Formula & System & Functional & Remark & Wave number (harmonic) [cm^-1] & Harmonic vibrational frequency upon H-to-D isotopic substitution [cm^-1] \\
\hline
bare (111)-oriented Cu & band of the symmetric N-C stretch of CH3 bonded to N (one mode per cell) at the reacting site after the step SiMe3(NMe2) → SiMe3* + NMe2*, 0.9 nm² cell & r2SCAN+rVV10 & such values missed their lab check in r2SCAN+rVV10; the product may have lower forms & 920 & 809 \\